Computed values

When the Mg self-interstitial (Mg_i) in geikielite (magnesium titanate) (growth conditions giving the lowest defect formation energy) is calculated with r2SCAN with HSE06 band edges (remark: further charges may be stable), the formation energy with Fermi level in mid gap is -1.19 eV.
We ran r2SCAN with HSE06 band edges on Al on Zn's site in MgZnO2 (P3m1) (in the growth that favours it most) and found that its formation energy with Fermi level in mid gap is -0.83 eV.
We ran r2SCAN+rVV10 with HSE06 band edges on As vacancy in CdAlAsSe (R3m) (in the growth that favours it most) (remark: further charges may be stable) and found that its formation energy with Fermi level in mid gap is 3.00 eV.
When a P substitutional on S (PS) in Rb2Ag4S3 (C2/m, No. 12) (4i site at (0.03, 0, 0.77), under the growth conditions most favorable for the defect) is calculated with r2SCAN with HSE06 band edges, the formation energy with Fermi level in mid gap is 2.50 eV.
When the Ca self-interstitial (Ca_i) in calcium-ferrite-type CaCo2O4 (growth conditions giving the lowest defect formation energy) is calculated with r2SCAN with HSE06 band edges (remark: further charges may be stable), the formation energy with Fermi level in mid gap is 7.96 eV.
We ran r2SCAN with HSE06 band edges on a Si substitutional on As (SiAs) in TaRuAs (F-43m, No. 216) (growth conditions giving the lowest defect formation energy) and found that its formation energy with Fermi level in mid gap is 0.63 eV.
We ran r2SCAN+rVV10 with HSE06 band edges on a S substitutional on As (SAs) in Ba2Sr3As4 (P21/c, No. 14) (4e site, x = 0.4, y = 0.53, z = 0.68, in the growth limit that most favours the defect) (remark: further charges may be stable) and found that its formation energy with Fermi level in mid gap is 0.35 eV.
We ran r2SCAN with HSE06 band edges on Li on Mg's site in MgSb2O4 (P42/mbc) (in the growth that favours it most) (remark: further charges may be stable) and found that its formation energy with Fermi level in mid gap is 0.84 eV.
We ran r2SCAN with HSE06 band edges on a P substitutional on Se (PSe) in PdSe (palladium(II) selenide) (P42/mbc, No. 135) (at (0.4, 0.9, 0.25), Wyckoff 8g, synthesis conditions most conducive to this defect) (remark: further charges may be stable) and found that its formation energy with Fermi level in mid gap is 1.04 eV.
We ran r2SCAN+rVV10 with HSE06 band edges on the F vacancy (VF) in Ca2BiF (P21/c, No. 14) (growth conditions giving the lowest defect formation energy) and found that its formation energy with Fermi level in mid gap is 0.54 eV.
When Mg on In's site in InAl2Sb3 (Cc) (in the growth that favours it most) is calculated with r2SCAN+rVV10 with HSE06 band edges, the formation energy with Fermi level in mid gap is 0.08 eV.
When a Si substitutional on B (SiB) in Ag2AlBSe4 (I-4, No. 82) (growth conditions giving the lowest defect formation energy) is calculated with r2SCAN with HSE06 band edges, the formation energy with Fermi level in mid gap is 1.17 eV.
We ran r2SCAN with HSE06 band edges on a C substitutional on Ge (CGe) in antifluorite magnesium germanide (growth conditions giving the lowest defect formation energy) and found that its formation energy with Fermi level in mid gap is 1.71 eV.
We ran r2SCAN with HSE06 band edges on Cu on Sr's site in SrCu2GeS4 (P3221) (in the growth that favours it most) (remark: further charges may be stable) and found that its formation energy with Fermi level in mid gap is 1.29 eV.
We ran r2SCAN with HSE06 band edges on the S self-interstitial (S_i) in ordered MgSe0.5S0.5 (R-3m, No. 166) (growth conditions giving the lowest defect formation energy) (remark: further charges may be stable) and found that its formation energy with Fermi level in mid gap is 2.17 eV.
When interstitial H (H_i) in ordered AgInTe0.5Se1.5 (C2, No. 5) (growth conditions giving the lowest defect formation energy) is calculated with r2SCAN+rVV10 with HSE06 band edges, the formation energy with Fermi level in mid gap is 1.31 eV.